{"compound": "gas-phase dissociative electron attachment e⁻ + MnMe(CO) → Mn(CO) + CH3⁻", "method": "ωB97M-V//ωB97X-D3(BJ)", "remark": "not checked against measurements; a structure keeps a stray imaginary mode; a ligand is only loosely held, with no true bond", "thermodynamic energy threshold E_thr at 0 K [eV]": 1.87}
{"compound": "elemental silicon", "system": "In_Si–Au_Si center, charge -2, atom: Au with 3 Si at 2.35 Å and 1 In at 2.71 Å, part of the defect", "method": "PBEsol ΔSCF on r²SCAN geometries", "remark": "such values missed their lab check, which had only other elements; the reference defect: the ground state's spin is unsure; one k-point can split like atoms by about 0.3 eV; the frozen core may make Au's shifts too large; less sure, as charge may have moved towards the hole", "Au 4f core-level binding energy shift relative to substitutional Au on the Si site in charge state -1 [eV]": -0.55}
{"compound": "InGaZnO4:Ti (R3m, 25% substitution on the In site, [Ti] = 3.1×10²¹ cm⁻³)", "system": "ordered uncharged dopants in a crystal with separate gallium and zinc layers, r2SCAN-optimized lattice of the undoped material, spin-orbit effects ignored", "method": "TASK on r²SCAN geometries", "remark": "not checked against measurements; dopant states pin the Fermi level, so the carrier count is an estimate", "M_tot per dopant [Bohr magnetons]": 0.95, "local spin moment m_Ti [Bohr magnetons]": 0.89, "magnetic moment on the ligands of Ti [Bohr magnetons]": -0.10}
{"compound": "Ru at the Σ11 (113)[1-10] STGB in fcc Ir", "system": "dopant on Ir site, 1.17 dopant atoms/nm²", "method": "r²SCAN + Landauer transport", "remark": "this method missed its lab check on pure metals' clean boundaries; the solute hardly binds there; the solute's site lies off the boundary plane; may not be converged", "solute contribution to the specific grain boundary resistance [fΩ m²]": 0.007, "area-normalized resistance [fΩ m²]": 0.291, "mean reflection coefficient for electrons [%]": 37.2, "area-normalized Landauer conductance [×10¹⁵ S/m²]": 1.278}
{"compound": "amorphous SiOCN with 11 at.% H (Si40O40N18C10H14 model)", "system": "reaction Si-O + NH3 → Si-NH2 + H-O of one molecule with one Si-O bond, scission of a representative 1.64 Å bond, with 4 O around the attacked silicon and 2 Si subtending 114° at the leaving oxygen", "method": "rev-vdW-DF2 on r²SCAN+rVV10 geometries", "remark": "the same calculation in r2SCAN+rVV10 missed its lab check on reaction energies; the glass is a bond-switching model", "reaction energy ΔE referenced to the isolated molecule and the bare glass, negative if favorable [eV]": 1.48}
{"compound": "InGaZnO4 (R3m) with [Zr_In] = 7.7×10²⁰ cm⁻³ (6.25% of all In sites)", "system": "ordered uncharged dopants in a crystal with separate gallium and zinc layers, r2SCAN-optimized lattice of the undoped material, spin-orbit effects ignored", "method": "LAK on r²SCAN geometries", "remark": "not checked against measurements", "penetration of the Fermi level into the rigid conduction band of the undoped host filled with as many electrons [eV]": 0.971, "g(EF) of the undoped host in the rigid-band model at equal electron concentration [per eV per cm³]": 1.5e+21}
{"compound": "a-InGaZnO (In:Ga:Zn = 1:1:4)", "system": "O atom (of a hydroxyl; neighbours Zn at 2.16 Å (which has 5 O), In at 2.20 Å (6 O), In at 2.26 Å (6 O); H at 0.977 Å; 0.98 Å from the defect) at interstitial H (charge +1; as a hydroxyl; nearest metals Zn at 2.5 Å, Zn at 2.5 Å, In at 2.6 Å, Zn at 2.7 Å and In at 2.7 Å), broadened by 1 eV, energy scale aligned to the experimental peak of ZnO", "method": "LAK with a full core hole on r²SCAN geometries", "remark": "such values missed their lab check; a learned potential made the glass; includes a lasting rearrangement of the glass", "O K-edge absorption onset at a cross section of 0.25 Mb [eV]": 533.33, "centre of gravity of the oxygen K-edge X-ray absorption spectrum over 528–548 eV [eV]": 539.25, "E_peak (O K-edge XAS, peak 1 of 2) [eV]": 535.5, "O K-edge absorption peak energy (2nd of 2 peaks) [eV]": 539.6}
{"compound": "α-trisilicon tetranitride", "system": "Sb_Si center, 6c site, 4-fold coordinated by nitrogen, average site–N distance 1.74 Å", "method": "DD-RSH-CAM", "remark": "a charge may not be stable; this method missed its lab check", "(-1/-2) charge transition level above the VBM [eV]": 6.15, "(-1/-2) charge transition level below the CBM [eV]": 1.10}
{"compound": "gaseous AuCl(CO)", "method": "PBE0-D3(BJ)", "Au-Cl bond length (central atom to ligand) [Å]": 2.218, "Au-C bond length (central atom to ligand) [Å]": 1.876, "IAO net atomic charge on the central gold atom [e]": 0.56, "Bader charge of the central Au atom [e]": 0.42}
{"compound": "the aqueous equilibrium [AlF2(H2O)4]⁺ ⇌ [AlF2(OH)(H2O)3] + H⁺", "method": "LC-ωPBE-D3(BJ)/SMD//B3LYP-D4 with no outer waters and a literature proton hydration energy", "remark": "the same calculation in ωB97M-V/SMD missed its lab check; the method's mean absolute error on like measurements is 4.1 log units", "acid ionization constant (pK_a) at 25 °C": 6.6}
{"compound": "magnesia", "system": "As_i center, +3 charge state, 1 × 10²⁰ defects per cm³, excluding phonon scattering by free carriers", "method": "PBEsol (partly with r²SCAN force constants) + T-matrix and Boltzmann transport", "remark": "the same calculation in r2SCAN missed its lab check on dopants that give free carriers; the defect's scattering is probably a little low", "defect contribution to the mean phonon scattering rate at 2 THz [ns⁻¹]": 45, "defect contribution to the mean phonon scattering rate at 3 THz [ns⁻¹]": 280, "defect contribution to the mean phonon scattering rate at 4 THz [ns⁻¹]": 520, "defect contribution to the mean phonon scattering rate at 6 THz [ns⁻¹]": 350, "defect contribution to the mean phonon scattering rate at 8 THz [ns⁻¹]": 290, "defect contribution to the mean phonon scattering rate at 12 THz [ns⁻¹]": 380}
{"compound": "excess Na atom in non-crystalline Al2O3", "system": "q = +1, EF = Eg/2 above the VBM, average of the lowest-energy sites of all cells", "method": "PBEsol on r²SCAN geometries", "remark": "not checked against measurements; a learned potential made the glass", "solution energy referenced to bulk Na [eV]": -1.51, "solution energy relative to an isolated Na atom [eV]": -2.66}
{"compound": "amorphous Si2N2O with 1.7 NH2, 3.4 OH and 3.4 NH per nm²", "system": "reaction MoF6 → MoF5* + F* (opening one of the surface's Si-N bonds), 1.18 nm² cell, gas at 10 Pa", "method": "transition-state theory on rev-vdW-DF2//r²SCAN+rVV10", "remark": "this method missed its lab check on sticking probabilities; a higher saddle may lie on the way; includes a surface proton's move; its edge-sharing tetrahedra may be unusually reactive; one patch of a glass that a learned potential made; the slab has a lower form; with estimated vibrations", "log10(k/s⁻¹) from the adsorbed state at 250 °C": -1.1}
{"compound": "gas-phase dissociative ionization e⁻ + SiCl2(SMe2) → SiCl(SMe2) + Cl⁺ + 2 e⁻", "method": "ωB97M-V//ωB97X-D3(BJ)", "remark": "not checked against measurements", "thermodynamic energy threshold E_thr at 0 K [eV]": 17.37}
{"compound": "GaN (11-20) surface, otherwise clean", "system": "reaction H* + H* → H2(g) (recombinative desorption) at two bonded surface atoms (Ga-H and N-H), 1.14 nm² surface cell", "method": "r²SCAN+rVV10", "remark": "not checked against measurements", "E_rxn to fully separated products [eV]": 1.23, "reaction energy, final state = products on the surface before desorption [eV]": 1.08, "desorption energy E_des (gaseous product) [eV]": 0.15}
{"compound": "bare Mo(110)", "system": "F atom (in F4Mo; bonded to Mo, and to Mo of the surface; one of 3 alike) of reacted MoF6 (split into F4Mo (on Mo) and 2 × F (on Mo)), coverage 0.89 per nm²", "method": "r²SCAN ΔSCF on r²SCAN+rVV10 geometries", "remark": "its lab check passed, but had no case like this; other products may be lower", "F 1s binding energy (referenced to the Fermi level, calibrated to one measured line) [eV]": 684.45}
{"compound": "BaPtSi", "space_group": "P213", "system": "r2SCAN structure", "method": "r²SCAN + Boltzmann transport with a constant relaxation time", "remark": "this method missed its lab check on Hall coefficients for a constant mean free path", "ordinary Hall coefficient for ωcτ ≪ 1 at 295 K (RH < 0 for electrons) [×10⁻¹⁰ m³/C]": 12.8}
{"compound": "Si–Sb pair (neutral atoms, isolated)", "system": "spin-polarized (unrestricted), lowest state found", "method": "scalar-relativistic Hartree-Fock", "remark": "the basis may hold a barely bound electron too tightly; unlike r2SCAN's", "net number of unpaired electrons at 0.4 Å": 3}
{"compound": "amorphous silicon oxycarbide with 9% C and no H (modelled as Si42C10O64)", "system": "reaction Si-C + H2O → Si-OH + H-C of one molecule with one Si-C bond, lowest found in a search over such bonds", "method": "PBE0-D3(BJ) on r²SCAN+rVV10 geometries", "remark": "barely checked against measurements; the glass is a bond-switching model; probably about 0.2 eV too low, to judge by coupled cluster on molecules", "E(TS) − E(free molecule) − E(empty glass) [eV]": 0.40}
{"compound": "an isolated pair of neutral Zr and Tl atoms", "system": "lowest electronic state found, relative to the separate atoms", "method": "scalar-relativistic LDA", "remark": "not checked against measurements; lacks spin-orbit coupling, which matters here", "interatomic potential at 1.1 Å [eV]": 177.1, "interatomic potential at 1.2 Å [eV]": 116.4, "interatomic potential at 1.3 Å [eV]": 77.64, "interatomic potential at 1.4 Å [eV]": 52.12, "interatomic potential at 1.5 Å [eV]": 35.05, "interatomic potential at 1.6 Å [eV]": 23.33}
{"compound": "reaction TiCpCl3(g) + 4 SiH2I2(g) → TiSi2(s) + CpH(g) + 3/2 SiCl2(g) + 1/2 SiI2(g) + 7 HI(g)", "method": "ωB97M-V with measured sublimation enthalpies and rev-vdW-DF2's formation energy of the solid", "remark": "this method missed its lab check", "ΔrH(298 K) [eV]": 6.88}
{"compound": "otherwise bare Si(001)-2×1 surface with a full top layer of Sb atoms", "system": "reaction Si (adatom) + Sb (top layer) → Si (top layer) + Sb (adatom) (an adatom's exchange into the top layer), 2.36 nm² surface cell", "method": "transition-state theory on HSE06-D3(BJ)//r²SCAN+rVV10", "remark": "not checked against measurements", "log10 k (k in s⁻¹) at 400 °C": 5.7, "log10 k (k in s⁻¹) at 600 °C": 7.3, "log10 k (k in s⁻¹) at 800 °C": 8.3, "log10 k (k in s⁻¹) at 1000 °C": 8.9}
{"compound": "CH3NH2* dissociation to CH3* + NH2* on NbSi2(10-12)-Si", "method": "harmonic transition-state theory on optB88-vdW//rev-vdW-DF2", "remark": "the same calculation in rev-vdW-DF2 missed its lab check on barriers", "log10(k_rev/s⁻¹) at 300 °C, per site at unit coverages": -10.9, "common logarithm of the reaction probability per molecule striking the surface from the gas at 300 °C": -7.1}
{"compound": "the gas-phase dissociative electron attachment e⁻ + InMe3(thf) → InMe2(thf) + CH3⁻", "system": "thf: tetrahydrofuran", "method": "r²SCAN-D4//ωB97X-D3(BJ)", "remark": "not checked against measurements", "thermodynamic energy threshold E_thr at 0 K [eV]": 2.67}